Formula	Space group	Case	Method	Remark	Result
orthorhombic Ni$_{2}$Si$_{2}$TaTi	Amm2	(010) surface plane, film thickness 5.9 Å	HSE06	-	theoretical E$_{g}$ 0.00 eV
hexagonal CoNb	P6$_{3}$/mmc	(10$\bar{1}$0) surface plane, film thickness 12.9 Å	BEEF-vdW	doubtful: it includes the strain energy of another functional's geometry	surface energy per unit area 2.74 J m⁻²